Computed values

[r²SCAN+rVV10//rev-vdW-DF2] elementary step CH2CHCH* → CHCHCH* + H* at the Hf/N-terminated (100) surface of HfN (remark: not checked against measurements; the program warned about an electronic state): reaction energy (each species adsorbed separately) = -0.01 eV
[rev-vdW-DF2//r²SCAN+rVV10] low-cristobalite SiO2(101) carrying 4.9 single silanol (≡Si–OH) sites per nm², etch step (*O)3SiH + HF(g) → (*O)3SiF + H2(g) (HF replacing H), A_cell = 1.63 nm² (remark: r2SCAN+rVV10 missed its lab check on barriers): activation barrier (from the adsorbed state) = 1.73 eV, transition-state energy (relative to the separated reactants) = 1.08 eV, reverse barrier (from the adsorbed products) = 2.47 eV
[RPBE//r²SCAN+rVV10] bulk ZnCl2 in Pna21, etch reaction ZnCl2(s) + N2H4(g) → ZnCl2(N2H4)(g) (remark: only r2SCAN+rVV10 has a lab check's verdict): overall reaction energy per atom removed = -0.22 eV
[rev-vdW-DF2] Hf_Cu defect 3.6 Å below the Cu(100) surface: height of Hf above the clean surface's top atoms = -3.50 Å, displacement of Hf from the lattice site = 0.06 Å, distance from Hf to the nearest Cu = 2.60 Å, Bader charge of Hf = 1.36 e, largest displacement of a host atom = 0.18 Å